Task: estimate the GGA-PBE result for trigonal Te.
Answer: minimum optical phonon frequency ω_min at the Γ point (imaginary modes negative) 81.90 cm⁻¹

Task: estimate the GGA-PBEsol result for ordered In0.75Ga0.25N (Pm) (+1.2% shear strain between [010] and [100]).
Answer: minimum optical phonon frequency ω_min at the Γ point (imaginary modes negative) 84.17 cm⁻¹